DFT results

## Pb6S2Se3Te (space group C2/m)
PET-OMat-S (machine-learned potential) results
volume: 30.0 A^3/atom